{"formula": "LaMg(100)/SrMg2Sb2(0001) junction", "xc": "r2SCAN+rVV10", "remark": "this method failed a lab check: work of separation", "work of separation [J/m²]": 1.32}
{"formula": "Rb2PtS2(001)/Ca2Ge(001) junction", "xc": "r2SCAN+rVV10", "work of separation [J/m²]": 0.46, "shortest distance across [Å]": 2.76, "interface dipole [eV]": -2.07}
{"formula": "Ta2AlC(0001)/BaSnO3(110) junction", "xc": "r2SCAN+rVV10", "remark": "this method failed a lab check: work of separation", "work of separation [J/m²]": 3.56}
{"formula": "Sr3SnO(100)/WP2(010) junction", "xc": "r2SCAN+rVV10", "work of separation [J/m²]": 1.84, "shortest distance across [Å]": 2.89, "contact potential [eV]": -2.10}